Relaxed structures from a DFT study of an O vacancy holding one H in amorphous In-Hf-Zn oxide (In:Hf:Zn = 3:1:2)

They can include metastable forms and reference structures, such as a clean host or a free molecule. Learned potentials proposed many of the starting structures, and made any amorphous part.

A periodic cell (HHf10In30O84Zn20, charge -1), relaxed in HSE06:
145
Lattice="12.2085 0 0 0 12.2085 0 0 0 12.2085" pbc="T T T"
O 10.354 1.155 0.14
Zn 5.13 8.215 0.123
O 5.551 6.28 0.226
O 5.434 11.457 0.166
O 0.036 11.224 0.348
O 7.153 1.794 0.514
Zn 9.075 5.64 0.535
O 6.913 9.013 0.598
O 0.433 8.319 0.685
O 3.772 1.217 0.883
Zn 7.324 12.068 0.909
Zn 3.882 3.101 1.012
O 1.144 5.617 1.101
O 2.999 10.971 1.071
Zn 0.824 3.537 1.32
O 5.581 3.79 1.464
In 2.43 9.02 1.533
O 9.583 8.97 1.457
O 0.589 1.262 1.675
O 8.006 4.574 1.801
In 11.373 9.905 1.828
Hf 4.665 12.032 2.021
Hf 6.08 5.629 2.108
O 4.58 8.825 2.14
Hf 10.754 1.149 2.157
O 10.253 6.087 2.193
Zn 1.64 11.946 2.154
O 11.337 3.284 2.356
O 2.534 3.525 2.353
In 0.013 6.821 2.441
O 6.549 11.233 2.513
O 8.954 1.96 2.636
Hf 7.01 2.754 2.551
O 7.244 7.197 2.621
Hf 6.578 9.22 2.656
Zn 2.449 5.456 2.821
O 1.025 10.217 2.836
O 10.342 11.489 2.779
Zn 9.712 4.3 2.868
O 5.508 1.439 2.997
O 2.04 7.573 3.068
In 9.252 7.599 3.238
O 4.328 5.905 3.277
O 3.2 0.153 3.414
O 11.281 8.378 3.561
Zn 3.049 2.151 3.668
O 6.435 4.428 3.816
O 0.632 5.298 3.89
O 8.287 9.343 3.895
In 3.94 7.874 4.092
O 11.206 1.326 4.297
In 0.036 3.238 4.27
O 5.736 8.884 4.523
O 7.348 2.244 4.698
In 0.764 9.33 4.695
In 9.64 10.658 4.652
O 9.511 3.961 4.801
Zn 4.554 4.637 4.901
In 9.293 1.794 4.965
O 1.581 2.045 4.959
In 5.649 1.307 5.193
O 2.957 9.509 5.16
O 4.148 2.717 5.251
O 8.453 6.761 5.337
H 8.694 12.062 5.331
Zn 0.377 0.354 5.385
In 2.809 11.648 5.381
In 7.587 4.828 5.501
Zn 7.243 8.373 5.614
O 11.497 10.694 5.553
In 0.708 5.714 5.937
O 2.713 4.918 6.011
O 4.862 11.792 5.984
O 4.112 7.211 6.08
O 0.642 7.848 6.083
O 12.119 3.604 6.295
O 5.659 5.063 6.477
O 9.037 9.171 6.484
Zn 10.169 4.038 6.737
In 2.44 2.921 6.768
In 4.32 9.247 6.816
O 9.784 1.83 7.026
O 11.056 5.779 6.978
In 9.669 7.249 7.1
O 0.305 0.469 7.372
O 6.282 1.731 7.392
O 8.114 4.023 7.42
O 6.312 8.847 7.413
Zn 11.271 11.006 7.509
Hf 3.611 6.071 7.609
O 2.988 1.111 7.76
In 5.905 3.712 7.992
O 1.491 6.145 8.008
In 4.919 0.211 8.072
In 8.188 1.038 8.127
Hf 0.794 8.171 8.068
In 8.12 9.961 8.112
O 3.038 8.115 8.207
O 0.748 10.199 8.225
In 11.548 2.033 8.295
O 3.566 10.773 8.315
O 3.812 3.982 8.363
O 9.599 11.456 8.387
O 11.072 8.086 8.529
O 1.112 3.239 8.573
O 6.867 11.553 8.569
Zn 0.025 5.009 8.651
Hf 1.771 11.972 8.713
O 8.784 6.466 8.853
O 10.658 3.776 9.058
O 5.119 6.358 9.098
Zn 6.282 7.891 9.205
In 8.618 4.485 9.44
O 11.788 0.47 9.863
O 7.712 9.083 9.937
O 8.738 1.51 10.024
O 6.605 3.854 9.995
Zn 10.322 7.067 10.018
In 3.184 9.073 10.028
In 2.47 3.256 10.119
O 5.143 0.579 10.168
O 1.131 8.169 10.162
O 2.131 1.103 10.415
O 5.153 9.14 10.49
O 2.09 10.78 10.528
In 9.882 11.957 10.548
O 11.935 5.884 10.56
In 6.366 10.873 10.583
O 2.705 5.381 10.713
In 4.909 5.194 10.809
O 10.393 9.884 10.905
Zn 11.275 4.061 11.02
In 0.223 9.771 11.123
Zn 5.916 2.172 11.156
O 4.232 3.262 11.27
O 9.388 4.161 11.45
Hf 1.421 6.597 11.547
In 3.549 12.141 11.476
O 0.64 3.129 11.607
O 9.2 7.121 11.581
O 8.205 11.204 11.645
In 0.352 1.007 11.744
Zn 8.817 2.331 11.832
Hf 8.714 9.024 11.877
O 3.046 7.967 11.97

A periodic cell (HHf10In30O84Zn20, charge +1), relaxed in r2SCAN:
145
Lattice="12.2085 0 0 0 12.2085 0 0 0 12.2085" pbc="T T T"
O 10.297 1.151 0.11
Zn 5.133 8.263 0.152
O 5.428 11.404 0.206
O 5.554 6.308 0.336
O 0.026 11.172 0.264
O 7.143 1.795 0.418
Zn 9.051 5.612 0.534
O 6.917 8.988 0.621
O 0.436 8.236 0.763
Zn 7.327 12.05 0.873
Zn 3.707 3.112 1.025
O 3.885 1.229 1.076
O 1.286 5.623 1.148
O 2.984 11.045 1.114
Zn 0.716 3.708 1.2
O 9.549 8.944 1.442
O 5.437 3.772 1.493
In 2.397 9.09 1.534
O 0.54 1.22 1.726
In 11.365 9.897 1.73
O 7.945 4.554 1.811
Hf 10.683 1.137 2.118
Hf 6.102 5.588 2.136
Hf 4.722 11.896 2.097
O 10.225 6.045 2.188
O 4.593 9.023 2.196
Hf 6.928 2.691 2.323
O 11.289 3.306 2.255
Zn 1.649 11.978 2.254
In 12.198 6.842 2.412
O 2.357 3.412 2.515
O 6.663 11.242 2.506
O 7.184 7.169 2.725
Hf 6.65 9.244 2.671
O 10.374 11.484 2.745
O 8.82 1.9 2.762
O 0.987 10.259 2.814
Zn 9.697 4.28 2.923
Zn 2.479 5.449 2.854
O 5.652 1.373 3.183
In 9.242 7.561 3.246
O 2.086 7.741 3.226
O 4.356 5.85 3.286
O 3.272 0.003 3.511
Zn 3.226 2.001 3.586
O 11.239 8.405 3.584
O 0.678 5.338 3.776
In 0.425 3.099 3.942
O 8.308 9.31 3.95
O 6.488 4.092 3.951
In 4.055 7.863 4.028
O 11.24 1.463 4.186
O 5.732 8.982 4.561
In 0.877 9.241 4.625
In 9.837 10.491 4.646
O 9.357 3.898 4.816
In 9.306 1.742 4.911
Zn 4.579 4.549 4.909
O 1.654 1.497 4.972
O 4.079 2.64 5.238
In 5.725 1.358 5.356
O 8.455 6.755 5.366
Zn 0.016 0.434 5.471
O 11.768 10.701 5.544
H 9.416 11.977 5.465
In 7.574 4.86 5.635
Zn 7.281 8.404 5.634
O 2.647 9.999 5.574
In 2.899 12.04 5.585
O 7.651 1.056 5.808
In 0.805 5.743 5.828
O 0.335 3.606 5.946
O 2.815 4.976 5.927
O 3.959 7.427 6.029
O 0.618 7.836 6.091
O 4.912 11.748 6.106
Zn 10.55 3.877 6.443
O 5.587 5.201 6.482
O 9.182 9.153 6.517
In 2.349 2.971 6.762
In 4.349 9.435 6.774
O 11.119 5.634 6.862
O 10.032 2.04 6.955
In 9.763 7.189 7.087
O 0.291 0.419 7.406
O 6.336 8.894 7.386
O 2.879 0.973 7.521
O 7.88 3.804 7.518
Zn 11.271 10.929 7.487
O 5.917 1.918 7.567
Hf 3.635 6.158 7.554
In 8.069 1.356 7.877
O 1.525 6.124 7.982
In 8.112 10.071 8.036
In 5.772 3.901 8.131
Hf 0.891 8.159 8.057
In 4.898 0.231 8.182
O 3.079 8.14 8.236
O 3.657 4.031 8.345
O 9.645 11.505 8.307
O 3.528 10.81 8.425
In 11.448 1.948 8.495
O 1.024 3.195 8.536
O 11.19 7.892 8.545
O 0.647 10.193 8.466
Zn 0.008 5.05 8.629
O 6.891 11.674 8.607
O 8.796 6.4 8.795
Hf 1.73 11.985 8.801
O 10.702 3.838 9.113
O 5.168 6.305 9.072
Zn 6.325 7.882 9.164
In 8.63 4.419 9.411
O 8.88 1.63 9.801
O 11.824 0.374 9.92
O 7.735 9.102 9.877
Zn 10.305 7.013 10.029
In 2.398 3.351 10.099
O 6.547 3.909 10.142
In 3.216 9.124 10.064
O 1.183 8.189 10.188
O 5.107 0.612 10.261
O 2.151 1.156 10.394
In 9.797 11.942 10.417
O 5.199 9.097 10.484
O 11.957 5.898 10.639
O 2.123 10.831 10.608
In 6.351 10.876 10.559
O 2.714 5.457 10.72
O 10.336 9.855 10.838
In 4.878 5.254 10.896
In 0.171 9.882 10.865
Zn 11.247 4.095 11.038
Zn 5.839 2.246 11.111
O 4.121 3.29 11.332
O 9.36 4.148 11.467
In 3.539 0.005 11.573
O 0.621 3.115 11.577
Hf 1.423 6.666 11.573
O 9.151 7.082 11.559
O 8.194 11.223 11.609
Zn 8.806 2.303 11.679
In 0.34 0.981 11.794
Hf 8.696 8.995 11.833
O 3.097 8.011 12.039

A periodic cell (HHf10In30O84Zn20, charge +1), relaxed in HSE06:
145
Lattice="12.2085 0 0 0 12.2085 0 0 0 12.2085" pbc="T T T"
O 10.295 1.157 0.126
Zn 5.144 8.25 0.165
O 0.054 11.149 0.229
O 5.433 11.442 0.204
O 5.552 6.288 0.33
O 7.138 1.799 0.429
Zn 9.057 5.615 0.517
O 6.937 8.996 0.622
O 0.456 8.205 0.8
Zn 7.325 12.042 0.875
Zn 3.723 3.106 1.027
O 3.837 1.222 1.072
O 3.014 11.011 1.122
Zn 0.724 3.692 1.208
O 1.28 5.613 1.155
O 9.587 8.96 1.414
O 5.438 3.775 1.518
In 2.408 9.066 1.545
O 0.535 1.191 1.706
In 11.397 9.898 1.708
O 7.946 4.551 1.802
Hf 10.697 1.143 2.128
Hf 6.109 5.589 2.137
Hf 4.719 11.918 2.092
O 10.23 6.046 2.186
O 4.61 8.94 2.179
Zn 1.667 11.962 2.236
Hf 6.941 2.699 2.326
O 11.309 3.301 2.286
In 12.203 6.831 2.425
O 2.349 3.407 2.522
O 6.636 11.23 2.509
O 7.211 7.164 2.708
Hf 6.646 9.23 2.669
O 10.401 11.481 2.733
O 8.829 1.905 2.774
O 0.996 10.247 2.811
Zn 9.703 4.289 2.929
Zn 2.478 5.444 2.851
O 5.661 1.38 3.179
In 9.262 7.591 3.197
O 2.111 7.748 3.244
O 4.362 5.837 3.296
O 3.276 0.013 3.511
Zn 3.217 2.006 3.6
O 11.255 8.389 3.575
O 0.686 5.343 3.792
O 8.328 9.31 3.926
In 0.427 3.103 3.966
O 6.508 4.107 3.957
In 4.07 7.833 4.038
O 11.239 1.464 4.197
O 5.742 8.95 4.544
In 0.875 9.25 4.626
In 9.826 10.518 4.617
O 9.364 3.906 4.825
In 9.315 1.765 4.916
Zn 4.592 4.545 4.922
O 1.654 1.497 4.976
O 4.091 2.637 5.242
In 5.735 1.359 5.347
O 8.446 6.744 5.392
Zn 0.017 0.424 5.471
O 11.741 10.692 5.538
H 9.374 11.964 5.475
In 7.577 4.864 5.643
Zn 7.282 8.403 5.642
O 2.622 10.037 5.6
In 2.917 12.061 5.585
O 7.66 1.1 5.805
In 0.815 5.753 5.834
O 2.815 4.972 5.946
O 0.35 3.614 5.956
O 3.942 7.437 6.042
O 0.649 7.844 6.09
O 4.917 11.775 6.094
Zn 10.556 3.887 6.446
O 5.587 5.198 6.501
O 9.127 9.132 6.532
In 2.363 2.981 6.775
In 4.303 9.43 6.797
O 11.136 5.648 6.86
O 10.045 2.036 6.958
In 9.755 7.183 7.09
O 0.308 0.407 7.407
O 6.289 8.919 7.39
O 2.889 0.989 7.516
O 7.875 3.805 7.511
Zn 11.261 10.94 7.488
O 5.928 1.909 7.567
Hf 3.637 6.156 7.565
In 8.074 1.35 7.869
O 1.528 6.136 7.986
In 8.089 10.07 8.04
In 5.771 3.882 8.124
Hf 0.888 8.154 8.062
In 4.907 0.229 8.17
O 3.07 8.151 8.259
O 9.618 11.509 8.291
O 3.666 4.035 8.358
O 3.525 10.825 8.396
In 11.483 1.947 8.471
O 1.041 3.198 8.542
O 11.186 7.904 8.528
O 0.629 10.2 8.495
Zn 0.008 5.047 8.626
O 6.88 11.669 8.613
O 8.844 6.355 8.793
Hf 1.759 11.983 8.793
O 10.705 3.807 9.101
O 5.138 6.329 9.094
Zn 6.264 7.929 9.168
In 8.633 4.392 9.399
O 8.819 1.623 9.807
O 11.783 0.397 9.917
O 7.714 9.111 9.875
Zn 10.314 6.996 10.022
In 2.395 3.346 10.115
O 6.536 3.913 10.12
In 3.2 9.105 10.093
O 5.083 0.604 10.249
O 1.159 8.198 10.203
O 2.136 1.147 10.394
In 9.766 11.955 10.389
O 5.176 9.131 10.508
O 11.961 5.887 10.625
O 2.15 10.832 10.593
In 6.342 10.892 10.564
O 2.701 5.443 10.745
In 0.154 9.922 10.791
O 10.327 9.886 10.815
In 4.866 5.25 10.889
Zn 11.25 4.083 11.019
Zn 5.838 2.24 11.093
O 4.123 3.291 11.328
O 9.359 4.147 11.449
In 3.532 0 11.574
O 0.615 3.1 11.586
Hf 1.412 6.669 11.587
O 9.162 7.101 11.557
O 8.184 11.232 11.595
Zn 8.806 2.302 11.687
In 0.314 0.973 11.785
Hf 8.703 9.011 11.816
O 3.085 8.001 12.034

A periodic cell (HHf10In30O84Zn20, charge +1), relaxed in r2SCAN:
145
Lattice="12.2085 0 0 0 12.2085 0 0 0 12.2085" pbc="T T T"
O 10.407 1.163 0.044
Zn 5.138 8.279 0.198
O 5.436 11.471 0.185
O 5.587 6.335 0.311
O 0.002 11.214 0.39
O 7.097 1.798 0.457
Zn 9.071 5.608 0.601
O 0.429 8.272 0.74
O 6.914 9.065 0.684
O 3.621 1.176 0.946
Zn 7.309 12.066 0.883
Zn 3.797 3.051 1.046
O 2.97 10.968 1.038
O 1.293 5.635 1.15
Zn 0.849 3.639 1.189
O 5.465 3.817 1.495
O 9.534 8.971 1.532
In 2.388 9.053 1.581
O 0.608 1.286 1.674
O 7.888 4.607 1.845
In 11.301 9.962 1.928
Hf 4.618 11.953 2.035
Hf 10.742 1.218 2.076
Hf 6.094 5.636 2.133
Zn 1.616 11.953 2.146
O 11.41 3.366 2.245
O 4.606 9.022 2.221
O 10.177 6.012 2.286
O 8.991 2.181 2.396
Hf 6.952 2.722 2.395
In 12.164 6.785 2.397
O 2.406 3.45 2.534
O 6.61 11.376 2.594
Hf 6.642 9.296 2.732
O 7.166 7.238 2.772
O 10.255 11.603 2.765
Zn 9.702 4.159 2.925
Zn 2.487 5.482 2.873
O 0.976 10.274 2.873
O 5.254 1.533 2.98
O 2.087 7.729 3.24
O 4.361 5.89 3.312
In 9.248 7.605 3.331
O 3.196 12.13 3.47
Zn 3.258 1.999 3.56
O 11.293 8.334 3.562
H 7.29 0.39 3.697
O 0.704 5.347 3.817
In 0.461 3.136 3.955
O 6.447 4.1 3.979
O 8.306 9.393 4.013
In 4.033 7.9 4.071
O 7.408 1.271 4.159
O 11.267 1.499 4.163
O 5.721 9.006 4.615
In 0.795 9.236 4.673
O 9.29 3.7 4.841
In 9.549 10.865 4.822
Zn 4.545 4.591 4.91
O 1.695 1.5 4.97
In 9.358 1.517 5.027
In 5.656 1.409 5.247
O 4.06 2.682 5.285
Zn 0.074 0.411 5.394
O 8.476 6.761 5.376
O 11.629 10.747 5.501
In 2.92 11.973 5.536
In 7.577 4.873 5.606
O 2.673 9.93 5.562
Zn 7.284 8.428 5.677
In 0.775 5.708 5.876
O 0.263 3.559 5.98
O 2.784 4.937 5.965
O 4.969 11.799 6.015
O 3.974 7.362 6.059
O 0.582 7.806 6.116
Zn 10.455 3.846 6.449
O 5.571 5.164 6.501
O 9.159 9.133 6.572
In 2.345 2.922 6.749
In 4.323 9.341 6.85
O 11.083 5.585 6.91
O 9.921 1.954 7.054
In 9.758 7.162 7.137
O 6.299 1.772 7.303
O 0.303 0.434 7.358
O 6.333 8.856 7.446
O 2.932 0.909 7.481
O 7.951 3.95 7.492
Zn 11.28 10.935 7.48
Hf 3.655 6.091 7.58
O 1.529 6.087 8.001
In 4.967 0.212 8.091
In 8.237 1.074 8.091
In 5.873 3.78 8.055
Hf 0.877 8.135 8.084
In 8.165 9.953 8.15
O 0.74 10.166 8.244
O 3.765 3.911 8.335
O 3.086 8.093 8.27
O 3.604 10.783 8.431
O 9.652 11.485 8.39
In 11.534 1.946 8.482
O 1.079 3.194 8.529
O 11.175 7.901 8.579
O 6.919 11.585 8.591
Zn 0.012 5.02 8.664
Hf 1.735 11.915 8.746
O 8.823 6.412 8.884
O 10.719 3.771 9.146
O 5.169 6.292 9.1
Zn 6.301 7.858 9.226
In 8.658 4.41 9.44
O 11.887 0.349 9.886
O 8.848 1.566 9.974
O 7.72 9.062 9.975
In 2.471 3.304 10.088
O 6.588 3.843 10.081
Zn 10.33 7.012 10.092
In 3.206 9.087 10.088
O 5.152 0.61 10.166
O 1.172 8.169 10.2
O 2.191 1.12 10.312
O 5.185 9.113 10.535
O 11.974 5.866 10.645
O 2.052 10.784 10.572
In 6.378 10.86 10.584
In 9.909 11.934 10.565
O 2.756 5.421 10.695
In 4.938 5.212 10.893
O 10.375 9.838 10.918
Zn 5.887 2.211 11.108
Zn 11.271 4.058 11.082
In 0.207 9.735 11.185
O 4.189 3.266 11.329
O 0.697 3.115 11.542
O 9.384 4.154 11.512
In 3.547 12.156 11.463
Hf 1.47 6.61 11.562
O 9.205 7.1 11.649
O 8.214 11.215 11.653
In 0.429 0.977 11.757
Zn 8.825 2.317 11.827
Hf 8.716 9.002 11.918
O 3.089 7.982 12.056

A periodic cell (HHf10In30O84Zn20, charge +1), relaxed in HSE06:
145
Lattice="12.2085 0 0 0 12.2085 0 0 0 12.2085" pbc="T T T"
O 10.402 1.152 0.056
Zn 5.148 8.27 0.207
O 5.436 11.491 0.182
O 5.585 6.319 0.302
O 0.034 11.202 0.384
O 7.098 1.801 0.459
Zn 9.08 5.611 0.587
O 0.441 8.267 0.741
O 6.931 9.07 0.686
O 3.604 1.169 0.941
Zn 7.307 12.063 0.88
Zn 3.815 3.039 1.043
O 2.993 10.947 1.05
Zn 0.846 3.631 1.195
O 1.273 5.638 1.151
O 5.469 3.822 1.505
O 9.559 8.982 1.52
In 2.398 9.039 1.582
O 0.602 1.27 1.663
O 7.89 4.606 1.834
In 11.318 9.963 1.92
Hf 4.619 11.967 2.034
Hf 10.751 1.229 2.086
Hf 6.104 5.636 2.13
Zn 1.624 11.937 2.132
O 4.625 8.967 2.209
O 11.421 3.362 2.271
O 10.18 6.017 2.29
O 8.992 2.182 2.406
Hf 6.957 2.727 2.394
In 12.163 6.783 2.402
O 2.402 3.447 2.533
O 6.596 11.371 2.594
Hf 6.648 9.29 2.731
O 7.186 7.237 2.76
O 10.285 11.602 2.758
Zn 9.703 4.164 2.931
Zn 2.483 5.483 2.864
O 0.981 10.259 2.872
O 5.261 1.54 2.973
O 2.116 7.732 3.238
O 4.366 5.877 3.312
In 9.258 7.617 3.318
O 3.198 12.146 3.47
Zn 3.256 2.003 3.564
O 11.304 8.327 3.553
H 7.281 0.412 3.717
O 0.708 5.353 3.823
In 0.463 3.141 3.972
O 6.464 4.118 3.977
O 8.326 9.4 4.002
In 4.054 7.872 4.067
O 7.401 1.287 4.174
O 11.267 1.507 4.173
O 5.731 8.981 4.598
In 0.795 9.249 4.676
In 9.552 10.893 4.78
O 9.29 3.699 4.851
Zn 4.551 4.592 4.917
O 1.695 1.502 4.984
In 9.36 1.53 5.032
In 5.66 1.43 5.257
O 4.064 2.684 5.284
Zn 0.063 0.414 5.407
O 8.477 6.752 5.378
O 11.61 10.743 5.5
In 2.936 11.996 5.536
In 7.579 4.88 5.605
O 2.651 9.971 5.59
Zn 7.282 8.431 5.686
In 0.783 5.719 5.873
O 0.271 3.57 5.984
O 2.78 4.929 5.977
O 4.972 11.837 6.009
O 3.95 7.369 6.059
O 0.612 7.815 6.11
Zn 10.46 3.853 6.449
O 5.568 5.165 6.509
O 9.104 9.1 6.598
In 2.35 2.924 6.757
O 11.093 5.599 6.894
In 4.277 9.331 6.866
O 9.91 1.944 7.061
In 9.749 7.152 7.141
O 6.309 1.77 7.314
O 0.305 0.429 7.368
O 2.935 0.916 7.484
O 7.939 3.969 7.484
O 6.285 8.877 7.451
Zn 11.276 10.936 7.485
Hf 3.653 6.084 7.579
In 5.873 3.776 8.048
O 1.531 6.095 7.994
In 4.968 0.208 8.088
In 8.24 1.054 8.097
Hf 0.872 8.136 8.084
In 8.142 9.952 8.157
O 3.771 3.911 8.339
O 3.081 8.095 8.287
O 0.732 10.168 8.264
O 3.599 10.792 8.416
O 9.634 11.474 8.389
In 11.542 1.942 8.473
O 1.087 3.186 8.533
Zn 0.015 5.015 8.648
O 11.173 7.905 8.56
O 6.911 11.585 8.599
Hf 1.746 11.908 8.748
O 8.857 6.381 8.882
O 10.716 3.754 9.122
O 5.146 6.3 9.113
Zn 6.249 7.893 9.225
In 8.657 4.397 9.426
O 11.864 0.368 9.89
O 8.83 1.548 9.976
O 7.705 9.068 9.975
In 2.468 3.295 10.095
O 6.585 3.842 10.06
Zn 10.338 7.002 10.084
In 3.197 9.075 10.104
O 5.136 0.597 10.159
O 1.161 8.171 10.204
O 2.179 1.11 10.322
O 5.168 9.136 10.55
O 11.981 5.858 10.627
O 2.072 10.777 10.571
In 6.373 10.865 10.589
In 9.9 11.936 10.559
O 2.746 5.402 10.715
In 4.928 5.207 10.887
O 10.385 9.859 10.922
Zn 5.888 2.206 11.094
Zn 11.274 4.053 11.053
In 0.21 9.734 11.183
O 4.191 3.265 11.32
O 0.689 3.105 11.548
O 9.385 4.153 11.49
In 3.544 12.153 11.467
Hf 1.463 6.609 11.565
O 9.219 7.116 11.648
O 8.208 11.216 11.641
In 0.412 0.974 11.754
Zn 8.829 2.315 11.825
Hf 8.724 9.012 11.912
O 3.079 7.976 12.049

A periodic cell (HHf10In30O84Zn20, charge +1), relaxed in r2SCAN:
145
Lattice="12.2085 0 0 0 12.2085 0 0 0 12.2085" pbc="T T T"
O 10.322 1.32 0.14
Zn 5.04 8.282 0.126
O 5.424 11.464 0.207
O 5.415 6.325 0.303
O 0.384 8.327 0.547
O 7.138 1.757 0.611
Zn 9.022 5.528 0.64
O 6.848 8.968 0.572
Zn 7.404 12.011 0.902
Zn 3.75 3.074 1.03
O 1.222 5.68 1.017
Zn 0.678 3.747 1.149
O 2.912 11.064 1.081
O 3.647 1.18 1.244
O 9.485 8.69 1.291
In 2.263 9.161 1.425
O 5.48 3.693 1.506
O 0.485 1 1.585
In 11.158 9.892 1.6
O 7.912 4.491 1.919
Hf 10.679 1.152 2.131
Hf 6.056 5.569 2.069
O 4.588 9.059 2.111
Hf 4.678 11.778 2.139
O 10.199 5.93 2.202
O 11.396 3.262 2.302
In 12.175 6.797 2.321
O 2.319 3.388 2.44
O 6.668 11.227 2.525
Zn 1.719 12.037 2.516
Hf 6.933 2.691 2.62
Hf 6.632 9.212 2.6
O 10.16 11.479 2.599
O 8.913 2.048 2.719
Zn 2.441 5.38 2.732
O 7.141 7.16 2.697
O 0.77 10.336 2.654
Zn 9.757 4.152 3.044
O 4.243 5.898 3.119
O 2.006 7.888 3.115
O 5.371 1.331 3.167
In 9.223 7.532 3.2
Zn 3.351 1.949 3.422
O 11.222 8.312 3.399
O 0.711 5.304 3.7
O 3.454 11.521 3.678
In 0.506 2.962 3.944
O 6.263 4.387 3.865
In 3.988 7.86 3.859
O 8.286 9.291 3.925
O 11.181 1.425 4.233
O 1.629 1.049 4.333
O 5.656 9 4.538
In 0.691 9.268 4.452
In 9.387 10.941 4.626
O 7.275 2.294 4.826
Zn 4.536 4.541 4.855
In 9.218 1.601 5.039
O 9.437 3.863 5.017
O 3.96 2.553 5.22
O 8.462 6.727 5.306
Zn 12.138 0.257 5.407
In 5.633 1.258 5.351
In 7.537 4.752 5.507
Zn 7.279 8.369 5.546
O 11.487 10.618 5.452
In 2.816 11.992 5.626
In 0.845 5.629 5.749
O 0.69 7.748 5.833
O 0.64 3.426 5.923
O 2.925 5.003 5.901
O 3.91 7.449 5.885
O 2.313 9.966 6.005
O 4.901 11.68 6.207
O 5.637 5.181 6.459
O 9.188 9.235 6.547
In 4.438 9.445 6.53
In 2.515 3.043 6.845
O 11.201 5.541 6.815
In 9.915 7.208 6.828
Zn 9.958 4.035 6.981
O 0.403 0.544 7.244
O 9.749 1.685 7.16
O 6.331 8.88 7.307
Zn 11.091 10.101 7.347
O 2.926 1.018 7.48
O 6.024 1.93 7.485
Hf 3.729 6.21 7.46
O 8.007 3.958 7.716
Hf 1.26 8.384 7.658
O 1.652 6.285 7.821
O 11.403 8.18 8.013
In 8.013 10.053 8.02
H 9.895 12.045 8.035
In 5.846 3.979 8.154
O 3.339 8.255 8.161
In 4.881 0.279 8.257
In 7.96 1.634 8.277
In 11.598 2.068 8.269
O 3.75 4.055 8.372
O 0.637 10.272 8.433
O 1.087 3.37 8.55
Zn 0.096 5.171 8.538
O 9.854 11.213 8.547
O 3.446 10.982 8.627
O 6.946 11.74 8.601
O 9.115 6.589 8.673
Hf 1.625 12.043 8.788
O 10.628 3.831 8.942
O 5.234 6.292 9.032
Zn 6.107 8.014 9.153
Zn 10.617 7.32 9.7
O 11.82 0.589 9.804
In 8.495 4.976 9.769
O 7.622 9.121 9.84
O 1.264 8.165 9.898
In 3.154 9.294 10.028
O 8.657 1.436 10.151
In 2.406 3.366 10.152
O 6.571 3.974 10.193
O 5.164 0.698 10.304
O 2.185 1.197 10.391
O 11.951 5.965 10.421
O 5.133 9.214 10.487
In 6.417 10.927 10.622
O 2.708 5.468 10.677
O 10.351 8.949 10.686
In 0.076 9.713 10.716
O 1.892 10.896 10.712
In 9.912 12.024 10.727
Zn 11.27 4.095 10.844
In 4.846 5.268 10.867
Zn 5.9 2.27 11.309
O 4.147 3.287 11.351
Hf 1.426 6.742 11.429
O 8.444 6.662 11.415
O 0.614 3.161 11.529
O 9.46 4.151 11.494
In 3.522 0.042 11.597
In 0.354 0.986 11.728
Hf 8.565 8.637 11.703
O 8.31 11.038 11.678
Zn 8.749 2.405 11.875
O 3.022 8.072 11.944
O 11.487 11.144 12.004
